DFT results

Formula & Symmetry & Theory & Mean distance d_avg of the 6 nearest atoms from the Zn site [Å] \\
\hline
monoclinic SnZn6S3Se4 & Cm, No. 8 & GGA-PBEsol & 2.773 \\
monoclinic Zn4SrBaO6 & C2/m, No. 12 & GGA-PBEsol & 2.278 \\
ZnTiP2O8 & C2/m & r²SCAN & 2.186 \\
monoclinic Sn2ZnPbSeS3 & Cm, No. 8 & GGA-PBEsol & 2.740 \\